DFT results

formula, symmetry, method, remark, excess enthalpy over a mechanical mixture of P-6m2 Sr2Zn3Al and P-6m2 Sr2Hg3Al [meV per atom]
Al1 Hg1 Sr2 Zn2, P-6m2, PET-MAD-S 1.6 (machine-learned potential), doubtful: the cell and its end members may not have kept one structure, -2.319